W3MoS8 (Imm2, orthorhombic) (uniaxial strain ∥ [100]: -3%, transverse dimensions constant) was studied in PBE+D3(BJ), where its hole effective mass (harmonic mean over directions) equals 0.710 mₑ, its ΔE vs. the undeformed cell equals 13.46 meV/atom and its uniaxial stress (tension positive) equals -8.414 GPa.

Within PBE+D3(BJ), Li5PO (F-43m, cubic) is found to have a hole effective mass (harmonic mean over directions) of 0.284 mₑ.

Pb3ZrTi2O9 (P4mm) was studied in PBE, where its hole effective mass (harmonic mean over directions) equals 0.486 mₑ.

m-hafnium oxide was studied in vdW-DF-cx (remark: doubtful), where its hole effective mass (harmonic mean over directions) equals 2.529 mₑ.